[HISS] tetragonal Cs2NiBr5 (space group P4/mmm): maximum zone-centre vibrational frequency of the computational cell = 278.9 cm^-1, largest atomic spin magnetic moment = 1.272 Bohr magnetons
[PET-MAD-S 1.6 (machine-learned potential)] WSe3 (space group C2/m) (remark: doubtful): maximum zone-centre vibrational frequency of the computational cell = 305.0 cm^-1
[SevenNet-l3i5 (machine-learned potential)] monoclinic AgAlSTe (space group C2), C2 site ordering: maximum zone-centre vibrational frequency of the computational cell = 391.9 cm^-1, relative energy E_rel (reference: I212121 ordering) = 1.652 meV per atom
[SevenNet-0 (machine-learned potential)] MgZr2Pt4Zn (space group R3m), R3m order with 25% unlike pairs: maximum zone-centre vibrational frequency of the computational cell = 266.2 cm^-1, E_rel (reference: R-3m ordering, 100% unlike pairs) = 60.59 meV per atom
[PET-OMat-S (machine-learned potential)] rutile VO2 (space group P42/mnm) (remark: doubtful: it relaxed to a cell whose proportions differ from the given one's by over 8%): maximum zone-centre vibrational frequency of the computational cell = 785.3 cm^-1
[PET-OMat-S (machine-learned potential)] orthorhombic Na2CdSiSeS3 (space group Cmm2): maximum zone-centre vibrational frequency of the computational cell = 506.0 cm^-1, relative energy E_rel (reference: Cm ordering) = 1.263 meV per atom
[PET-MAD-S 1.6 (machine-learned potential)] cubic AgYPo2 (space group Fd-3m): maximum zone-centre vibrational frequency of the computational cell = 139.5 cm^-1, relative energy E_rel (reference: R-3m ordering) = -0.034 meV per atom
[SevenNet-l3i5 (machine-learned potential)] tetragonal CsRbOsO4 (space group I-4), ordered, space group I-4, 78% unlike pairs: maximum zone-centre vibrational frequency of the computational cell = 815.7 cm^-1, E_rel (reference: I-4 ordering, 100% unlike pairs) = 0.138 meV per atom